Compound & Case & Method & Remark & Result \\
\hline
the reaction Ru(acac)2(CO)2* → Ru(CH3C(O)CHC(CH2)O)(acac)(CO)2* + H* on Ru(0001) precovered with 12.6 Si per nm² & 1.59 nm² cell, acac: acetylacetonate & optB88-vdW//rev-vdW-DF2 & the same calculation in rev-vdW-DF2 missed its lab check on clean surfaces' barriers; the surface itself rearranges; an adsorbed state may be short-lived; the layer has a lower arrangement that the search missed; the barrier may be far too high, as the path may not begin at the reactant's lowest pose; the layer rearranges into a lower form than its reference; the search may have missed a lower arrangement of the layer; only an estimate, as no saddle converged & activation barrier from the adsorbed reactant 0.72 eV \\
*CH$_{3}$OH → *CH$_{2}$OH + *H on Mo(110) predosed with fluorine to 7.1 atoms nm⁻² & periodic surface cell of 1.12 square nanometres & r2SCAN+rVV10//rev-vdW-DF2 & the same calculation in rev-vdW-DF2 missed its lab check on clean surfaces' barriers; the barrier may be too high, as the path starts above the reactants' lowest state; the layer rearranges into a higher form than its reference, and a lower one may exist & activation barrier from the adsorbed reactant 1.03 eV; energy of the transition state less that on the clean surface, both relative to the gas 0.17 eV \\